{"compound": "gas-phase reaction Co(acac)3 + H2 → CoH(acac)2 + Hacac", "system": "acac: acetylacetonato", "method": "ωB97M(2)//PBE0-D3(BJ)", "remark": "not checked against measurements", "enthalpy change of the reaction at 298 K [kJ mol⁻¹]": 91.4}